First-principles data

Al substituting for Rh at the Σ5 (310)[001] symmetric tilt grain boundary in RhAl with the CsCl structure, substituting on the most compressed Rh site, one antisite atom per 0.84 nm²
functional: DFT-r2SCAN
remark: not checked against measurements
segregation energy relative to a substitutional site in bulk RhAl (negative = favorable segregation): -0.34 eV